DFT results

| crystal | system | functional | remark | result |
|---|---|---|---|---|
| substitutional Cl on the Co site at the coincidence-site interface of Si-terminated CoSi2(111) and elemental Ti(0001) | one solute atom per 0.86 nm², matched at 7:12 surface cells, rotated by 10.9°, Ti strained by -2.2% and -2.2% | PBEsol | not checked against measurements; an idealized interface, with no sites tried inside the Ti; the partner has distorted; a lower, rearranged form isn't counted; may depend strongly on the coverage; the interface was relaxed in a higher electronic state | impurity segregation energy at the most favourable site with respect to a substitutional lattice site in bulk CoSi2 (negative = exothermic) -0.64 eV |
| Cl substituting for Co at the coincidence interface of Si-terminated CoSi2(111) with bcc Ta(110) | substituting for Co 0.3 Å from the interface plane, one solute atom per 1.22 nm², matched at 5:8 surface cells, rotated by 24.7°, Ta strained by 0.5% and -1.5% | r2SCAN | not checked against measurements; an idealized interface, with no sites tried inside the Ta; the solute relaxes over 1 Å off that site | E_seg relative to a substitutional site in bulk CoSi2 (negative if bound) 0.36 eV |
| Cu on a Si site at the Si-terminated CoSi2(111)/N-terminated wurtzite AlN(000-1) coincidence interface | substituting on the most open Si site, one solute atom per 1.10 nm², matched at 9:13 surface cells, rotated by 13.9°, AlN strained by 0.7% and 0.7% | r2SCAN | not checked against measurements; an idealized interface, with no sites tried inside the AlN | E_seg relative to a substitutional site in bulk CoSi2 (negative if bound) -0.54 eV |
| Mn substituting for Si at the Σ9 (221)[1-10] symmetric tilt grain boundary in fluorite CoSi2 | one solute atom per 1.27 nm² | RPBE | not checked against measurements; the solute relaxes over 1 Å off that site | impurity segregation energy at the most favourable site with respect to a substitutional lattice site in bulk CoSi2 (negative = exothermic) -0.92 eV |